Calculations on an oxygen-on-bromine substitution (O_Br) in RbAgH₂Br₄ (I222, orthorhombic) (1 out of 16) with HSE06 hybrid DFT yield a theoretical widest gap near the Fermi level of 2.806 eV, a theoretical gap between filled and empty levels of 1.473 eV, a net spin moment of the cell of 1 μB and a largest spin moment on one atom of 0.330 μB.
Calculations on FrTlCl₃ (Fm3̄m, cubic) with HISS yield a theoretical band gap of 2.4 eV.
With WC, we obtain for a neutral cesium monovacancy (V_Cs) in Cs₂TaOCl₅ (I4mm, tetragonal) (36-site supercell, all Δμ = 0 relative to the elemental phases) (remark: doubtful: it includes the strain energy of another functional's geometry) a defect formation energy of 5.8 eV.
Calculations on the (101̄0) surface of La₆GaSn₂ (P6̄2m, hexagonal) (21.2 Å thick layer) with r2SCAN meta-GGA yield a mean distance to the nearest neighbour of 3.225 Å, a distance between the film's outermost nuclei of 19.85 Å and a shortest distance between two atoms of 3.054 Å.
With GAM, we obtain for a chlorine-on-oxygen substitution (Cl_O) in SrScPO (Pmc2₁, orthorhombic) (1 out of 8) (remark: doubtful: it includes the strain energy of another functional's geometry) a substitution energy of 3.6 eV.
With r2SCAN meta-GGA, we obtain for HfZr₃N (Pm3̄m, cubic) a volume of 19 Å³/atom.
Calculations on a molybdenum-on-tantalum substitution (Mo_Ta) in ScTaCr₄ (F4̄3m, cubic) (with 12.5% molybdenum) with r2SCAN meta-GGA yield a lattice constant a of 6.950 Å, a mean distance from the doped site to its 16 nearest neighbours of 2.903 Å and a change in volume per atom of -0.392 %.
With SCAN, we obtain for the (100) surface of Ba₂HgAsSb (P2₁/m, monoclinic) (15.3 Å thick layer) an ionization energy of 3.0 eV.
With HSE06 hybrid DFT, we obtain for neutral aluminum on the lanthanum site (Al_La) in La₂CuZn₄Al₃ (P4̄m2, tetragonal) (periodic cell with 30 atoms) a density of states within about 0.4 eV of the Fermi level of 0.344 states/eV per atom.
Calculations on TiAl₂Cu₂ (R3̄m, rhombohedral) with LDA (VWN) yield a theoretical band gap of 0.0 eV.
With HSE06 hybrid DFT, we obtain for the (101̄0) surface of NbTi₂C₃ (P3̄m1, trigonal) (5.3 Å thick layer) a density of states within about 0.2 eV of the Fermi level of 0.198 states/eV per atom.
With DFT (PBEsol), we obtain for Ba₃Lu₂O₆ (I4/mmm, tetragonal) a hole mass (harmonic mean over directions) of 1.700 m_e, a shear modulus (Hill average) of 41.07 GPa, a Young's modulus (Hill average) of 108.0 GPa, an elastic constant C11 of 145.5 GPa and an elastic constant C12 of 96.38 GPa.
With r2SCAN meta-GGA, we obtain for TaAlCo₃Cu (R3m, rhombohedral) a density of 9.885 g/cm³, a mean distance to the nearest neighbour of 2.488 Å, a lattice constant a of 4.713 Å, a lattice constant c of 11.75 Å, a mean distance from Co to its 6 nearest neighbours of 2.366 Å and a mean distance from Cu to its 6 nearest neighbours of 2.384 Å.
With r2SCAN meta-GGA, we obtain for Ba₂Si (Pnma, orthorhombic) a volume of 39 Å³/atom.
With r2SCAN meta-GGA, we obtain for Ti₅V₃O₁₆ (P1, triclinic) a mean distance from V to its 6 nearest neighbours of 1.940 Å.
Calculations on a molybdenum-on-tantalum substitution (Mo_Ta) in TaNbW₆ (P4/mmm, tetragonal) (1 out of 4) with HSE06 hybrid DFT yield a density of states within about 0.4 eV of the Fermi level of 0.327 states/eV per atom.
With r2SCAN meta-GGA, we obtain for a bismuth-on-tellurium substitution (Bi_Te) (6-fold site) in BaCaMnTe₃ (Cmcm, orthorhombic) (1 out of 18) (remark: not the ground state) a substitution energy of 2.3 eV.
Calculations on the (101) surface of LaAuO (P4/nmm) (3.5 Å film) with MS-PBEl yield an ionization energy of 3.7 eV.
With HSE06+D3(BJ), we obtain for 1T-VS₂ a density of states within about 0.4 eV of the Fermi level of 0.056 states/eV per atom, a spin polarisation near the Fermi level of 42.50 % and a largest spin moment on one atom of 1.137 μB.
With SCAN0, we obtain for Rb₃KS₂ (P4̄m2, tetragonal) a theoretical widest gap near the Fermi level of 3.735 eV and a theoretical gap between filled and empty levels of 3.735 eV.
With DFT (PBEsol), we obtain for the (010) surface of Y₃RhPd₂In₂Sn (Amm2, orthorhombic) (13.2 Å thick layer) a surface energy of 1.5 J/m2.
Calculations on Tl₂CdGeS₄ (I4̄2m, tetragonal) with DFT (PBEsol) yield an elastic Debye temperature of 164.5 K.
Calculations on the (100) surface of Ba2CdAsBi (Cmc21) (9.4 Å film) with r2SCAN meta-GGA yield an ionization energy of 3.3 eV.
Calculations on a carbon-on-nitrogen substitution (C_N) in pyrite-type GeN₂ (Pa3̄, cubic) (1 out of 16) with DFT-LDA yield a theoretical widest gap near the Fermi level of 2.039 eV and a theoretical gap between filled and empty levels of 0.000 eV.
Calculations on a silicon-on-oxygen substitution (Si_O) in antifluorite Li₂O (1 out of 16) with r2SCAN meta-GGA yield a net spin moment of the cell of 2 μB and a largest spin moment on one atom of 0.505 μB.
With PBEsol+DMFT, we obtain for the (010) surface of FeNi₅ (Cmmm, orthorhombic) (5.2 Å thick layer) a theoretical band gap of 0.0 eV.
With r2SCAN meta-GGA, we obtain for the (101̄0) surface of WTi₂O₆ (P3̄1m, trigonal) (12.9 Å thick layer) a work function of 3.1 eV.
With HSE06 hybrid DFT, we obtain for GeBi₂Te₄ (R3̄m, rhombohedral) a theoretical widest gap near the Fermi level of 1.058 eV and a theoretical gap between filled and empty levels of 1.058 eV. When it is measured, the band gap is 0.2 eV (0 K).
Calculations on the (0001) surface of PtCu3 (P63/mmc) (6.3 Å film) with r²SCAN+SOC (remark: doubtful) yield a work function of 5.1 eV.
With DFT (PBEsol), we obtain for the (112̄0) surface of AgTlO₂ (R3̄m, rhombohedral) (5.1 Å thick layer) an electron affinity of 5.0 eV.
Calculations on Ge substituting for C in MnCO3 (P2/c) (1 in 6) with r²SCAN+rVV10 (remark: not the ground state) yield a net spin moment of the cell of 30 μB and a largest spin moment on one atom of 4.381 μB.
Calculations on the (110) surface of alpha-LiMgN (F4̄3m, cubic) (5.3 Å thick layer) with r2SCAN meta-GGA yield an electron affinity of 2.9 eV.